DFT results

Q: What does r2SCAN with HSE06 band edges give for ScSi on InAs(110) (remark: this method failed a lab check: a barrier's change between two contacts on one III–V crystal; this method failed a lab check: a barrier's change between two nitrides or other such compounds on Si or Ge)?
A: The electron barrier is -0.376 eV and the hole barrier is 0.625 eV.

Q: What does r2SCAN+rVV10 with HSE06 band edges give for monolayer WSe2 on graphite (remark: this method failed a lab check: a barrier's change between two contacts, against spectra)?
A: The electron barrier is 1.02 eV and the hole barrier is 0.728 eV.

Q: What does r2SCAN+rVV10 with HSE06 band edges give for cubic AcH₂(111)/hexagonal BeO(11-20) (remark: this method failed a lab check: a barrier's change between two metals on one substrate)?
A: The electron barrier is 3.86 eV and the hole barrier is 5.74 eV.

In experiments on Fe on C (diamond), the Schottky barrier for holes is 0.54 eV ((001) face, hydrogen-terminated surface, I-V).
Q: What does r2SCAN+rVV10 with HSE06 band edges give for cubic Fe(110)/cubic C(110) (remark: this method failed a lab check: a barrier's change between two metals on one substrate)?
A: The electron barrier is 4.02 eV and the hole barrier is 1.29 eV.

Task: estimate the r2SCAN+rVV10 with HSE06 band edges result for tetragonal Nb₅Se₄(100)/cubic NaCl(100), fit 3 (remark: this method failed a lab check: a barrier's change between two metals on one substrate).
Answer: electron barrier 2.51 eV and hole barrier 4.18 eV

Q: What does r2SCAN+rVV10 with HSE06 band edges give for fcc Pt(100)/hexagonal YCuO₂(11-22) (remark: this method failed a lab check: a barrier's change between two metals on one substrate)?
A: The electron barrier is 2.88 eV and the hole barrier is 1.05 eV.

Task: estimate the r2SCAN+rVV10 with HSE06 band edges result for tetragonal TiAl₃(001)/fluorite CaF₂(111), fit 2 (remark: this method failed a lab check: a barrier's change between two metals on one substrate).
Answer: electron barrier 2.28 eV and hole barrier 7.21 eV

Q: What does r2SCAN+rVV10 with HSE06 band edges give for orthorhombic AuSn₄(010)/cubic NaBr(100) (remark: this method failed a lab check: a barrier's change between two metals on one substrate)?
A: The electron barrier is 2.54 eV and the hole barrier is 2.80 eV.